According to PBE, RuNiGe2 in No. 4 has a formation energy of -0.27 eV per atom.

At the LDA level, Li2Ag4S3 in No. 164 shows a formation energy of -0.37 eV per atom.

At the LDA level, TaSi3C4 in No. 156 shows a formation energy of -0.05 eV per atom.

When PbBi2Te4 (R-3m) is measured, the formation enthalpy is -150 kJ/mol, or -0.222 eV/atom. At the LDA level, PbBi2Te4 in No. 119 shows a formation energy of -0.13 eV per atom.

At the r2SCAN level, SnTiC2 in No. 166 (remark: doubtful: it includes the strain energy of another functional's geometry) shows a formation energy of 0.34 eV per atom.

At the r2SCAN level, Cu2ZnHfO4 in No. 164 (remark: doubtful: it includes the strain energy of another functional's geometry) shows a formation energy of -1.63 eV per atom.

According to PBE+D3(BJ), HfPtS4 in P2/m has a formation energy of -0.99 eV per atom.

At the SCAN level, LaHfPt2 in No. 38 (remark: doubtful: it includes the strain energy of another functional's geometry) shows a formation energy of -1.20 eV per atom.

At the PBEsol level, Mg3Zn5S8 in Pm shows a formation energy of -1.03 eV per atom.

At the PBE level, Sc4Co4Ge7 in I4/mmm shows a formation energy of -0.62 eV per atom.

According to PET-OMat-S (machine-learned potential), ordered ZnSe0.2Te0.8 in No. 44 has a formation energy of -0.51 eV per atom.

According to PBEsol, MgZnSSe in R3m has a formation energy of -0.90 eV per atom.

According to PBEsol, Y2Tl5In in No. 139 (remark: doubtful: it includes the strain energy of another functional's geometry) has a formation energy of -0.32 eV per atom.

At the r²SCAN+rVV10 level, AsSbSeTe2 in Cm (remark: doubtful: it includes the strain energy of another functional's geometry) shows a formation energy of -0.09 eV per atom.

At the SevenNet-0 (machine-learned potential) level, ordered SnS0.5Se0.5 in No. 25 shows a formation energy of -0.42 eV per atom.

At the MS2 level, Ga2AlPAs2 in No. 8 (remark: doubtful: it includes the strain energy of another functional's geometry) shows a formation energy of -0.46 eV per atom.

According to TPSS, Al3NPAs in No. 156 (remark: doubtful: it includes the strain energy of another functional's geometry) has a formation energy of -0.55 eV per atom.

According to PBE, ScNi6Al6 in No. 71 has a formation energy of -0.60 eV per atom.

At the SevenNet-0 (machine-learned potential) level, ordered Ge0.5Sn0.5O2 in No. 11 shows a formation energy of -1.58 eV per atom.

At the LDA level, hexagonal FeTe (initial structure: P63/mmc) (remark: doubtful: it includes the strain energy of another functional's geometry) shows a formation energy of -0.05 eV per atom.

According to PBE, BiNb2PS4 in No. 164 has a formation energy of -0.67 eV per atom.

According to PBEsol, Ca2HfPbO6 in No. 123 has a formation energy of -2.44 eV per atom.

At the PET-MAD-S 1.6+D3(BJ) (machine-learned potential) level, PbHg5S3Se3 in No. 8 shows a formation energy of -0.28 eV per atom.

At the WC level, ordered Ba0.5Sr0.5ZrO3 in No. 225 (remark: doubtful: it includes the strain energy of another functional's geometry) shows a formation energy of -3.46 eV per atom.

According to rev-vdW-DF2, MgSn3O4 in I4mm has a formation energy of -1.69 eV per atom.

According to LDA, ordered Ga0.75Al0.25N in No. 215 (remark: doubtful: it includes the strain energy of another functional's geometry) has a formation energy of -0.95 eV per atom.

At the SevenNet-0 (machine-learned potential) level, Ca3In2As4 in No. 58 shows a formation energy of -0.85 eV per atom.

According to PET-OMat-S (machine-learned potential), ordered Si2.25Ge0.75N4 in No. 1 has a formation energy of -0.90 eV per atom.

According to LAK, TiCoSi in No. 62 (remark: doubtful: it includes the strain energy of another functional's geometry) has a formation energy of -0.62 eV per atom.

According to PBEsol, PbZnSeTe in No. 156 has a formation energy of -0.31 eV per atom.

According to LDA, LaHg5 in No. 191 (remark: doubtful: it includes the strain energy of another functional's geometry) has a formation energy of -0.26 eV per atom.

According to RPBE, ZrTiN2 in Pmmn (remark: doubtful: it includes the strain energy of another functional's geometry) has a formation energy of -1.52 eV per atom.